Compound & Space group & System & Functional & Result \\
\hline
(100)-oriented tetragonal FeV$_4$Ge$_3$ surface & I4/mcm & 9.4 Å slab & PBEsol & magnetic moment 0.42 μB per atom \\
(110)-oriented tetragonal Pd$_5$Fe$_3$ surface & P4/mmm & 5.7 Å slab & HSEsol & calculated band gap 0.00 eV \\